First-principles data

HSE06 on r2SCAN geometries gives an O atom (bonded to 1 Ga and 2 Zn; 3.75 Å from the defect) at an O vacancy (charge +2; the missing O was bonded to 1 In and 1 Ga; nearest metals In at 2.3 Å, Zn at 2.9 Å, Ga at 3.1 Å, In at 3.2 Å and In at 3.3 Å) in amorphous InGaZnO4 (cooled at 3 K/ps) (remark: such values missed their lab check; a learned potential made the glass; includes a lasting rearrangement of the glass) a ¹⁷O quadrupolar coupling constant C_Q of 5.92 MHz.
r²SCAN gives an O atom (bonded to 3 Ga; 2.50 Å from the defect) at an O vacancy with one H 2.0 Å away (charge -1; as H on metal; the missing O was bonded to 3 Ga; the metals nearest to the vacant site are Ga at 1.2 Å, Ga at 1.5 Å, Ga at 2.9 Å, Ga at 3.3 Å and Ga at 3.5 Å) in amorphous gallium-zinc oxide (5:1 Ga:Zn) (remark: such values missed their lab check; a learned potential made the glass; metals trap two of the electrons; includes a lasting rearrangement of the glass; the sign means little, as η is near 1) a ¹⁷O quadrupolar coupling constant C_Q of -5.04 MHz and an asymmetry parameter of the nuclear quadrupole interaction of 0.95.
LAK on r2SCAN geometries predicts that an O atom (bonded to 1 In and 3 Zn; 2.96 Å from the defect) at interstitial H (charge -1; as a hydroxyl; nearest metals Zn at 2.2 Å, Zn at 2.4 Å, Zn at 2.5 Å, Zn at 2.5 Å and Zn at 2.6 Å) in amorphous In-Zn oxide (In:Zn = 1:2) (remark: such values missed their lab check; a learned potential made the glass; it may ionize in a larger cell; metals trap two of the electrons, and in HSE06 such forms are almost never as stable as charge +1; includes a lasting rearrangement of the glass) has a ¹⁷O quadrupolar coupling constant C_Q of -2.56 MHz.
LAK on r2SCAN geometries gives an O atom (bonded to 4 In; 1.82 Å from the defect) at interstitial H (charge -1; as a hydroxyl; nearest metals In at 2.6 Å, In at 2.6 Å, In at 2.7 Å, In at 2.7 Å and In at 3.1 Å) in amorphous indium-gallium oxide (3:1 In:Ga) (remark: such values missed their lab check; a learned potential made the glass; metals trap two of the electrons, and in HSE06 such forms are almost never as stable as charge +1; includes a lasting rearrangement of the glass) a ¹⁷O quadrupolar coupling constant C_Q of -2.46 MHz.
LAK on r2SCAN geometries predicts that an O atom (bonded to 1 Ga and 2 Zn; 3.14 Å from the defect) at interstitial H (charge +1; as a hydroxyl; nearest metals Zn at 2.4 Å, Zn at 2.4 Å, Zn at 2.6 Å, Ga at 2.7 Å and Zn at 2.7 Å) in amorphous Ga-Zn oxide (Ga:Zn = 1:1) (remark: such values missed their lab check; a learned potential made the glass; includes a lasting rearrangement of the glass) has a ¹⁷O quadrupolar coupling constant C_Q of 3.79 MHz.
r²SCAN gives an O atom (bonded to 3 In; 3.79 Å from the defect) at interstitial H (charge -1; as a hydroxyl; nearest metals In at 2.7 Å, In at 2.7 Å, In at 2.7 Å, In at 2.8 Å and Ga at 3.1 Å) in amorphous oxide with a metal composition of In:Ga:Zn = 3:1:1 (remark: such values missed their lab check; a learned potential made the glass; metals trap two of the electrons, and in HSE06 such forms are almost never as stable as charge +1; includes a lasting rearrangement of the glass) a ¹⁷O quadrupolar coupling constant C_Q of 5.91 MHz and an asymmetry parameter of the nuclear quadrupole interaction of 0.34.
r²SCAN predicts that an O atom (bonded to 1 In and 2 Ga; 3.38 Å from the defect) at an O vacancy (charge 0; the missing O was bonded to 3 In and 1 Ga; nearest metals Ga at 1.6 Å, In at 1.8 Å, In at 2.6 Å, In at 2.7 Å and Ga at 3.2 Å) in amorphous oxide with a metal composition of In:Ga:Zn = 1:4:1 (remark: such values missed their lab check; a learned potential made the glass) has a ¹⁷O quadrupolar coupling constant C_Q of 6.43 MHz and an asymmetry parameter of the nuclear quadrupole interaction of 0.50.
LAK on r2SCAN geometries gives an O atom (bonded to 1 In and 2 Ga; 3.50 Å from the defect) at interstitial H (charge -1; as H on metal; nearest metals Ga at 1.5 Å, Ga at 3.0 Å, Ga at 3.0 Å, Ga at 3.2 Å and Ga at 3.3 Å) in amorphous In-Ga oxide (In:Ga = 1:5) (remark: such values missed their lab check; a learned potential made the glass; usually not the lowest form at this charge) a ¹⁷O quadrupolar coupling constant C_Q of 5.62 MHz.
HSE06 on r2SCAN geometries predicts that an O atom (bonded to 3 Ga; 2.68 Å from the defect) at interstitial H (charge +1; as a hydroxyl; nearest metals Ga at 2.3 Å, Ga at 2.4 Å, Ga at 2.7 Å, Ga at 2.7 Å and Ga at 3.0 Å) in Ga2O3 in the amorphous state (remark: such values missed their lab check; a learned potential made the glass) has a ¹⁷O quadrupolar coupling constant C_Q of 5.82 MHz.
LAK on r2SCAN geometries predicts that an O atom (bonded to 2 In and 2 Ga; 3.16 Å from the defect) at an O vacancy holding two H (charge +2; as one H on metal and a hydroxyl; the missing O was bonded to 3 Ga; nearest metals Ga at 1.8 Å, Ga at 2.3 Å, Ga at 2.7 Å, Ga at 3.0 Å and Ga at 3.0 Å) in amorphous In-Ga oxide (In:Ga = 1:2) (remark: such values missed their lab check; a learned potential made the glass; the sign means little, as η is near 1) has a ¹⁷O quadrupolar coupling constant C_Q of 2.19 MHz.
HSE06 on r2SCAN geometries gives an O atom (bonded to 4 Zn at 1.97 to 2.00 Å) in amorphous oxide with a metal composition of In:Ga:Zn = 1:3:6 (quenched, defect-free, sample ID 7) (remark: such values missed their lab check; a learned potential made the glass) a ¹⁷O quadrupolar coupling constant C_Q of 1.80 MHz.
r²SCAN predicts that an O atom (bonded to 3 In and 1 Zn; 3.02 Å from the defect) at an O vacancy holding one H (charge +1; as H on metal; the missing O was bonded to 2 In and 1 Zn; nearest metals Zn at 1.9 Å, In at 2.2 Å, In at 2.6 Å, Zn at 2.7 Å and In at 3.3 Å) in amorphous indium-zinc oxide (5:1 In:Zn) (remark: such values missed their lab check; a learned potential made the glass; includes a lasting rearrangement of the glass) has a ¹⁷O quadrupolar coupling constant C_Q of 2.72 MHz and an asymmetry parameter of the nuclear quadrupole interaction of 0.53.
LAK on r2SCAN geometries predicts that an O atom (bonded to 4 In; 3.44 Å from the defect) at an O vacancy holding one H (charge -1; as H on metal; the missing O was bonded to 4 In; nearest metals In at 1.7 Å, In at 2.4 Å, In at 2.5 Å, In at 2.5 Å and Zn at 2.8 Å) in amorphous In-Zn oxide (In:Zn = 2:1) (remark: such values missed their lab check; a learned potential made the glass; it may ionize in a larger cell; metals trap two of the electrons, and in HSE06 such forms are almost never as stable as charge +1; includes a lasting rearrangement of the glass) has a ¹⁷O quadrupolar coupling constant C_Q of -2.30 MHz.
HSE06 on r2SCAN geometries predicts that an O atom (bonded to 2 In and 2 Ga; 2.72 Å from the defect) at interstitial H (charge -1; as a hydroxyl; nearest metals Ga at 2.3 Å, Ga at 2.6 Å, In at 2.6 Å, Ga at 2.7 Å and In at 2.7 Å) in amorphous indium-gallium oxide (1:1 In:Ga) (remark: such values missed their lab check; a learned potential made the glass; metals trap two of the electrons, and in HSE06 such forms are almost never as stable as charge +1; includes a lasting rearrangement of the glass) has a ¹⁷O quadrupolar coupling constant C_Q of 3.23 MHz.
LAK on r2SCAN geometries predicts that an O atom (bonded to 2 Ga and 1 Zn; 2.72 Å from the defect) at an O vacancy holding one H (charge +1; as H on metal; the missing O was bonded to 3 Ga; nearest metals Ga at 1.7 Å, Ga at 2.1 Å, Ga at 3.0 Å, Ga at 3.0 Å and Zn at 3.1 Å) in amorphous gallium-zinc oxide (2:1 Ga:Zn) (remark: such values missed their lab check; a learned potential made the glass) has a ¹⁷O quadrupolar coupling constant C_Q of 4.08 MHz.
r²SCAN gives an O atom (bonded to 1 In and 3 Zn; 3.33 Å from the defect) at interstitial H (charge -1; as H on metal; nearest metals Zn at 1.7 Å, Zn at 1.7 Å, Zn at 2.9 Å, Zn at 3.1 Å and Zn at 3.2 Å) in amorphous In-Zn oxide (In:Zn = 1:5) (remark: such values missed their lab check; a learned potential made the glass; usually not the lowest form at this charge) a ¹⁷O quadrupolar coupling constant C_Q of 4.56 MHz and an asymmetry parameter of the nuclear quadrupole interaction of 0.58.
LAK on r2SCAN geometries gives an O atom (bonded to 3 In and 1 Ga; to 2 In and 1 Ga without the defect; 3.54 Å from the defect) at an O vacancy (charge +2; the missing O was bonded to 2 In, 1 Ga and 1 Zn; nearest metals In at 2.3 Å, In at 2.6 Å, Zn at 2.7 Å, Ga at 2.7 Å and In at 3.4 Å) in amorphous In-Ga-Zn oxide (In:Ga:Zn = 2:3:1) (remark: such values missed their lab check; a learned potential made the glass) a ¹⁷O quadrupolar coupling constant C_Q of 2.87 MHz.
HSE06 on r2SCAN geometries gives an O atom (bonded to 1 Ga and 3 Zn; 2.72 Å from the defect) at interstitial H (charge -1; as H on metal; nearest metals Zn at 1.7 Å, Zn at 2.0 Å, Zn at 2.4 Å, Zn at 2.5 Å and Zn at 2.9 Å) in amorphous gallium-zinc oxide (1:5 Ga:Zn) (remark: such values missed their lab check; a learned potential made the glass; usually not the lowest form at this charge) a ¹⁷O quadrupolar coupling constant C_Q of -1.70 MHz.
HSE06 on r2SCAN geometries gives an O atom (bonded to 1 In, 1 Ga and 2 Zn at 1.87 to 2.14 Å) (the lower in coupling of 2 such) in amorphous oxide with a metal composition of In:Ga:Zn = 1:1:4 (quenched, defect-free, sample ID 5) (remark: such values missed their lab check; a learned potential made the glass) a ¹⁷O quadrupolar coupling constant C_Q of -2.64 MHz.
r²SCAN gives an O atom (bonded to 1 In and 2 Zn; 2.86 Å from the defect) at interstitial H (charge -1; as H on metal; nearest metals Zn at 1.7 Å, In at 1.8 Å, Zn at 2.7 Å, Zn at 2.8 Å and Zn at 3.0 Å) in amorphous In-Ga-Zn oxide (In:Ga:Zn = 2:1:3) (remark: such values missed their lab check; a learned potential made the glass; usually not the lowest form at this charge; includes a lasting rearrangement of the glass) a ¹⁷O quadrupolar coupling constant C_Q of 3.69 MHz and an asymmetry parameter of the nuclear quadrupole interaction of 0.60.
LAK on r2SCAN geometries gives an O atom (bonded to 1 In and 3 Zn; 3.17 Å from the defect) at an O vacancy (charge 0; the missing O was bonded to 1 In, 1 Ga and 1 Zn; nearest metals Ga at 1.7 Å, Zn at 1.9 Å, In at 2.4 Å, Zn at 3.0 Å and Zn at 3.5 Å) in amorphous oxide with a metal composition of In:Ga:Zn = 4:2:3 (remark: such values missed their lab check; a learned potential made the glass) a ¹⁷O quadrupolar coupling constant C_Q of -1.52 MHz.
r²SCAN predicts that an O atom (bonded to 2 In and 2 Zn at 1.98 to 2.19 Å) in amorphous indium-zinc oxide (1:1 In:Zn) (quenched, defect-free, sample ID 6) (remark: such values missed their lab check; a learned potential made the glass) has a ¹⁷O quadrupolar coupling constant C_Q of 2.73 MHz and an asymmetry parameter of the nuclear quadrupole interaction of 0.43.
HSE06 on r2SCAN geometries gives an O atom (bonded to 2 Ga and 1 Zn; 2.81 Å from the defect) at an O vacancy with one H 3.9 Å away (charge -1; as H on metal; the missing O was bonded to 2 Ga and 1 Zn; the metals nearest to the vacant site are Zn at 1.2 Å, Ga at 1.8 Å, Ga at 2.2 Å, Zn at 3.1 Å and Zn at 3.6 Å) in amorphous oxide with a metal composition of In:Ga:Zn = 1:3:2 (remark: such values missed their lab check; a learned potential made the glass; metals trap two of the electrons, and in HSE06 such forms are almost never as stable as charge +1; includes a lasting rearrangement of the glass) a ¹⁷O quadrupolar coupling constant C_Q of 6.14 MHz.
HSE06 on r2SCAN geometries gives an O atom (bonded to 2 In and 1 Ga at 1.86 to 2.12 Å) in amorphous oxide with a metal composition of In:Ga:Zn = 10:1:1 (quenched, defect-free, sample ID 7) (remark: such values missed their lab check; a learned potential made the glass) a ¹⁷O quadrupolar coupling constant C_Q of 6.32 MHz.
r²SCAN predicts that an O atom (bonded to 1 Ga and 2 Zn; 3.85 Å from the defect) at an O vacancy holding two H (charge 0; as two H on metals; the missing O was bonded to 1 Ga and 3 Zn; nearest metals Ga at 1.7 Å, Zn at 2.2 Å, Zn at 2.4 Å, Zn at 2.5 Å and Zn at 3.3 Å) in amorphous gallium-zinc oxide (1:2 Ga:Zn) (remark: such values missed their lab check; a learned potential made the glass; includes a lasting rearrangement of the glass) has a ¹⁷O quadrupolar coupling constant C_Q of 5.16 MHz and an asymmetry parameter of the nuclear quadrupole interaction of 0.74.
r²SCAN gives an O atom (bonded to 2 In and 1 Ga; 2.84 Å from the defect) at an O vacancy holding one H (charge +1; as H on metal; the missing O was bonded to 2 In and 2 Ga; nearest metals Ga at 1.8 Å, Ga at 2.6 Å, In at 2.7 Å, Ga at 3.5 Å and Ga at 3.5 Å) in amorphous indium-gallium oxide (2:1 In:Ga) (remark: such values missed their lab check; a learned potential made the glass; includes a lasting rearrangement of the glass) a ¹⁷O quadrupolar coupling constant C_Q of 5.86 MHz and an asymmetry parameter of the nuclear quadrupole interaction of 0.30.
LAK on r2SCAN geometries gives an O atom (bonded to 1 In, 1 Ga and 2 Zn; 3.00 Å from the defect) at an O vacancy with one H 2.3 Å away (charge -1; as H on metal; the missing O was bonded to 1 In, 1 Ga and 1 Zn; the metals nearest to the vacant site are Ga at 1.6 Å, In at 1.8 Å, Zn at 2.6 Å, Zn at 2.9 Å and Ga at 3.4 Å) in amorphous oxide with a metal composition of In:Ga:Zn = 2:1:1 (remark: such values missed their lab check; a learned potential made the glass; metals trap two of the electrons, and in HSE06 such forms are almost never as stable as charge +1; the sign means little, as η is near 1) a ¹⁷O quadrupolar coupling constant C_Q of -2.62 MHz.
r²SCAN gives an O atom (bonded to 1 In, 1 Ga and 1 Zn; 2.85 Å from the defect) at an O vacancy (charge 0; the missing O was bonded to 1 In and 2 Ga; nearest metals Ga at 1.5 Å, Ga at 1.6 Å, In at 2.3 Å, Zn at 2.9 Å and Zn at 2.9 Å) in amorphous oxide with a metal composition of In:Ga:Zn = 1:2:1 (remark: such values missed their lab check; a learned potential made the glass; the sign means little, as η is near 1) a ¹⁷O quadrupolar coupling constant C_Q of 4.55 MHz and an asymmetry parameter of the nuclear quadrupole interaction of 0.95.
r²SCAN gives an O atom (bonded to 4 In at 2.09 to 2.31 Å) in amorphous In2O3 (defect-free, quenched sample 7) (remark: such values missed their lab check; a learned potential made the glass) a ¹⁷O quadrupolar coupling constant C_Q of 3.07 MHz and an asymmetry parameter of the nuclear quadrupole interaction of 0.51.
LAK on r2SCAN geometries gives an O atom (bonded to 3 In and 1 Zn; 3.89 Å from the defect) at an O vacancy (charge +2; the missing O was bonded to 1 In, 1 Ga and 1 Zn; nearest metals Ga at 1.9 Å, Zn at 2.0 Å, In at 2.6 Å, Ga at 3.3 Å and Ga at 3.3 Å) in amorphous oxide with a metal composition of In:Ga:Zn = 2:1:2 (remark: such values missed their lab check; a learned potential made the glass; includes a lasting rearrangement of the glass; the sign means little, as η is near 1) a ¹⁷O quadrupolar coupling constant C_Q of -3.00 MHz.
HSE06 on r2SCAN geometries predicts that an O atom (bonded to 1 In and 2 Ga; to 2 In and 2 Ga without the defect; 1.96 Å from the defect) at an O vacancy (charge +2; the missing O was bonded to 1 In, 2 Ga and 1 Zn; nearest metals Zn at 2.4 Å, Ga at 2.5 Å, In at 2.8 Å, Ga at 2.9 Å and Ga at 3.5 Å) in amorphous In-Ga-Zn oxide (In:Ga:Zn = 3:2:1) (remark: such values missed their lab check; a learned potential made the glass) has a ¹⁷O quadrupolar coupling constant C_Q of 4.78 MHz.